Calculated properties

Within r²SCAN, CsCuPTeSe2 (P21/c) is found to have a bulk elastic modulus of 17 GPa.
Within r²SCAN, TaMo8Fe (P4/m) is found to have a net magnetization of 0.25 μB/atom.
Within r²SCAN+DMFT at 600 K with no U on the anions, MoO<sub>3</sub>Y (Pnma, #62) (double counting: following, bands: r2scan, kelvin: 600, wavelength: 633) is found to have a reflectivity at 633 nm (DMFT) of 19 %, an absorption coefficient at a wavelength of 633 nm from dynamical mean-field theory of 9.3 per μm, a photon energy at which an insulator's DMFT absorption coefficient reaches 5 μm⁻¹ of 1.1 eV and a DMFT solar absorptance of a 200 nm film of 71 %.
NbO<sub>4</sub>Ti (P-1, #2) was studied in r²SCAN+U, where its mean atomic volume equals 11.3 Å^3/atom.
Within r²SCAN+rVV10, Sr2Pr2As3Br (R-3m) is found to have a mean atomic volume of 30.0 Å^3/atom.
AuCu<sub>2</sub>Na<sub>3</sub>O<sub>6</sub> (C2/m, #12) was studied in r²SCAN+U, where its crystallographic density D<sub>x</sub> equals 5.57 g/cm³ and its energy above the lowest-energy combination of other phases equals 32 meV atom⁻¹.
Hf<sub>2</sub>OTcZr (P4/mmm, #123) was studied in GGA-PBEsol, where its crystallographic density D<sub>x</sub> equals 11.79 g/cm³, its energy above the lowest-energy combination of other phases equals -30 meV atom⁻¹ and its DOS at the Fermi level equals 0.48 per eV per atom.
Within r²SCAN+rVV10, Al<sub>2</sub>InSb<sub>3</sub> (Amm2, #38) is found to have a formation energy of -0.15 eV/atom.
As<sub>4</sub>Sn<sub>3</sub> (P-43m, #215) (temperature: 900, bands: hse06, carriers: electrons, doping: 19) was studied in perturbation theory (r²SCAN), where its ε<sub>inf</sub> specified in the AMSET settings equals 14.9.
A (100) slab of Ba<sub>2</sub>Li<sub>2</sub>O<sub>12</sub>S<sub>3</sub> (P2<sub>1</sub>3, #198) was studied in r²SCAN, where its surface energy γ equals 0.38 J/m^2.
Ge<sub>3</sub>Nb<sub>12</sub>Sn (Fm-3, #202) was studied in r²SCAN, where its formation energy equals -0.30 eV/atom.
B<sub>2</sub>FeNi<sub>3</sub> (Fmm2, #42) was studied in r²SCAN, where its calculated E<sub>g</sub> equals 0.00 eV.
BaF<sub>2</sub>O<sub>3</sub>W (Pmn2<sub>1</sub>, #31) was studied in HSE, where its total (electronic + ionic) dielectric constant equals 16.3.
Within r²SCAN, a (011) slab of FeMnSi<sub>2</sub> (P2<sub>1</sub>, #4) is found to have a surface energy γ of 1.83 J/m^2.
N<sub>7</sub>Sc<sub>8</sub> (Fm-3m, #225) was studied in phonons alone in r²SCAN, at 300 K, where its r2SCAN electron mean free path at 300 K equals 14.5 nm.
Within r²SCAN+rVV10, SSb<sub>4</sub>Se<sub>5</sub> (R3m, #160) is found to have a crystallographic density D<sub>x</sub> of 5.69 g/cm³, an energy above the lowest-energy combination of other phases of 33 meV atom⁻¹ and a cohesive energy of 3.04 eV/atom.
Within AMSET without the carriers' screening of phonons (r²SCAN's bands fitted to HSE06's, with spin-orbit coupling), AlCuHg<sub>2</sub>Te<sub>4</sub> (Pmn2<sub>1</sub>, #31) is found to have a relative contribution of polar optical phonons to hole scattering in the pure crystal at 600 K of 96 %, a thermoelectric power factor (PF) anisotropy ratio, best/worst axis, with hole doping optimized for the best axis (AMSET, T = 600 K) of 1.1, a doping-optimised p-type AMSET power factor along the most favourable axis at 600 K of 12.8 μW/(cm K²), a hole conductivity σ<sub>p</sub> from AMSET (10¹⁹ holes/cm³, 600 K) of 32 S/cm and a μ<sub>h</sub> (p = 10¹⁹ cm⁻³, 600 K, AMSET) of 20 cm2/V·s.
Within r²SCAN, Mo3AlGe5 (C2) (no spin) is found to have a crystallographic density D<sub>x</sub> of 8.32 g/cm³ and a DOS at the Fermi level of 0.363 per eV per atom.
Within r²SCAN, F<sub>3</sub>Mg<sub>2</sub>NbS<sub>2</sub> (P-6m2, #187) is found to have a bulk elastic modulus of 99 GPa.
Experimentally, FeSi2 (Cmce) has a thermal conductivity of 12 W/(m K) (thermoelectric material) and a thermal conductivity of 11.5 W/(m K) (293 K). orthorhombic FeSi<sub>2</sub> was studied in r²SCAN, where its phononic thermal conductivity κ<sub>ph</sub> parallel to the crystallographic a axis at 300 K from the BTE at the r2SCAN level equals 26.59 W/(m·K), its r2SCAN lattice thermal conductivity κ<sub>L</sub> in the b direction at 300 K from the phonon Boltzmann equation equals 26.92 W/(m·K), its lattice thermal conductivity along the c axis at 300 K (BTE, r2SCAN) equals 27.23 W/(m·K), its r2SCAN BTE mean free path Λ<sub>50</sub> at 50% thermal conductivity accumulation at 300 K equals 53.9 nm, its r2SCAN-BTE orientationally averaged lattice thermal conductivity at 300 K in the isotopically pure limit equals 27.83 W/(m·K) and its four-phonon scattering rate of heat-carrying phonons normalized to their total rate at 300 K (Boltzmann equation, r2SCAN functional) equals 3.0 %.
A (102) slab of AuInTe<sub>4</sub>Zn<sub>2</sub> (I-42m, #121) was studied in r²SCAN+rVV10, where its E<sub>vac</sub> − E<sub>VBM</sub> equals 5.26 eV.
CrHf2Ge2TaN8 (P2221) was studied in r²SCAN, where its net magnetization equals 0.00 μB/atom.
A (123) slab of AsHgNaS<sub>4</sub> (I-4, #82) was studied in r²SCAN+rVV10, where its surface energy γ equals 0.40 J/m^2.
Within r²SCAN, KS<sub>6</sub>U<sub>2</sub> (R32, #155) (remark: the magnetic order is undecided) is found to have a net magnetization of 0.11 μB/atom.